First-principles data

gas-phase dissociative ionization e⁻ + AlF3(NHMe2) → AlF2(NHMe2)⁺ + F + 2 e⁻; B2GP-PLYP-D3(BJ)//ωB97X-D3(BJ) (remark: not checked against measurements); thermodynamic threshold (T = 0 K) 13.11 eV
gas-phase dissociative ionization e⁻ + AuMe3 → AuMe2⁺ + CH3 + 2 e⁻; PBE0-D3(BJ)//ωB97X-D3(BJ) (remark: not checked against measurements); thermodynamic threshold (T = 0 K) 9.09 eV
the gas-phase dissociative ionization e⁻ + TiH2F → TiH2 + F⁺ + 2 e⁻; B2GP-PLYP-D3(BJ)//ωB97X-D3(BJ) (remark: not checked against measurements); thermodynamic threshold (T = 0 K) 23.68 eV
gas-phase dissociative electron attachment e⁻ + HfCl(OMe)2 → HfCl(OMe)⁻ + OCH3; PBE0-D3(BJ)//ωB97X-D3(BJ) (remark: not checked against measurements); thermodynamic threshold (T = 0 K) 4.25 eV
ion-pair production in the gas phase (e + AlBr₃ → AlBr₂⁺ + Br⁻ + e); PBE0-D3(BJ)//ωB97X-D3(BJ) (remark: not checked against measurements); thermodynamic threshold (T = 0 K) 8.48 eV
gas-phase dissociative electron attachment e⁻ + Rh(MeCp)2 → Rh(MeCp) + MeCp⁻; PBE0-D3(BJ)//ωB97X-D3(BJ) (remark: not checked against measurements); thermodynamic threshold (T = 0 K) 2.20 eV
the gas-phase dissociative ionization e⁻ + GaMe(NHtBu) → Ga(NHtBu)⁺ + CH3 + 2 e⁻; B2GP-PLYP-D3(BJ)//ωB97X-D3(BJ) (remark: not checked against measurements); thermodynamic threshold (T = 0 K) 8.78 eV
process AlClBr(g) + e⁻ → AlCl(g) + Br⁺(g) + 2e⁻; B2GP-PLYP-D3(BJ)//ωB97X-D3(BJ) (remark: not checked against measurements); thermodynamic threshold (T = 0 K) 14.01 eV
MoOClBr⁺ formation from gas-phase MoO₂ClBr (e⁻ + MoO₂ClBr → MoOClBr⁺ + O + 2e⁻); B2GP-PLYP-D3(BJ)//ωB97X-D3(BJ) (remark: not checked against measurements); thermodynamic threshold (T = 0 K) 15.27 eV
gas-phase dissociative electron attachment e⁻ + InMe2(OtBu) → InMe(OtBu)⁻ + CH3; ωB97M-V//ωB97X-D3(BJ) (remark: not checked against measurements); thermodynamic threshold (T = 0 K) 0.90 eV
ion-pair production in the gas phase (e + WOI₂ → WI₂⁺ + O⁻ + e); r²SCAN-D4//ωB97X-D3(BJ) (remark: not checked against measurements); thermodynamic threshold (T = 0 K) 13.88 eV
gas-phase dissociative ionization e⁻ + SiHMe(OEt)2 → SiHMe(OEt) + OEt⁺ (rearranged) + 2 e⁻; ωB97M-V//ωB97X-D3(BJ) (remark: not checked against measurements); thermodynamic threshold (T = 0 K) 11.38 eV
SbCl₂(OH₂)⁺ formation from gas-phase SbCl₃(OH₂) (e⁻ + SbCl₃(OH₂) → SbCl₂(OH₂)⁺ + Cl + 2e⁻); r²SCAN-D4//ωB97X-D3(BJ) (remark: not checked against measurements); thermodynamic threshold (T = 0 K) 10.62 eV
the gas-phase dissociative ionization e⁻ + AuCl(PF3) → Au(PF3)⁺ + Cl + 2 e⁻; PBE0-D3(BJ)//ωB97X-D3(BJ) (remark: not checked against measurements); thermodynamic threshold (T = 0 K) 11.74 eV
Co(OH)⁺ formation from gas-phase CoF(OH) (e⁻ + CoF(OH) → Co(OH)⁺ + F + 2e⁻); PBE0-D3(BJ)//ωB97X-D3(BJ) (remark: not checked against measurements); thermodynamic threshold (T = 0 K) 13.21 eV
the gas-phase dissociative ionization e⁻ + AsEt → As⁺ + C2H5 + 2 e⁻; r²SCAN-D4//ωB97X-D3(BJ) (remark: not checked against measurements; an atom's spin-orbit lowering may be too small); thermodynamic threshold (T = 0 K) 12.14 eV
ion-pair dissociation of gaseous AgO into Ag⁺ and O⁻ by electron impact; CCSD(T)//ωB97X-D3(BJ) (remark: not checked against measurements); thermodynamic threshold (T = 0 K) 8.09 eV
gas-phase dissociative ionization e⁻ + GaMe3(NMe3) → GaMe3 + NMe3⁺ + 2 e⁻; PBE0-D3(BJ)//ωB97X-D3(BJ) (remark: not checked against measurements); thermodynamic threshold (T = 0 K) 8.38 eV
process FeH₂(CO)(g) + e⁻ → FeH(CO)(g) + H⁺(g) + 2e⁻; CCSD(T)//ωB97X-D3(BJ) (remark: not checked against measurements; a ground state's spin is unsure); thermodynamic threshold (T = 0 K) 15.47 eV
gas-phase dissociative electron attachment e⁻ + Ru(PhEt)(chd) → Ru(PhEt)⁻ + chd, PhEt: ethylbenzene, chd: 1,3-cyclohexadiene; ωB97M-V//ωB97X-D3(BJ) (remark: not checked against measurements); thermodynamic threshold (T = 0 K) 3.20 eV
gas-phase dissociative electron attachment e⁻ + SbH2(tBu) → SbH(tBu) + H⁻; CCSD(T)//ωB97X-D3(BJ) (remark: not checked against measurements); thermodynamic threshold (T = 0 K) 2.08 eV
gas-phase ion-pair process e⁻ + PCl₂(SH) → PCl₂⁺ + SH⁻ + e⁻; r²SCAN-D4//ωB97X-D3(BJ) (remark: not checked against measurements); thermodynamic threshold (T = 0 K) 9.02 eV
the gas-phase ion-pair formation e⁻ + ZrCl3(O2CH) → ZrCl2(O2CH)⁺ + Cl⁻ + e⁻; PBE0-D3(BJ)//ωB97X-D3(BJ) (remark: not checked against measurements); thermodynamic threshold (T = 0 K) 8.15 eV
dissociative electron attachment to gas-phase NbFCl₄ yielding Cl⁻ and NbFCl₃; ωB97M-V//ωB97X-D3(BJ) (remark: not checked against measurements); thermodynamic threshold (T = 0 K) -0.66 eV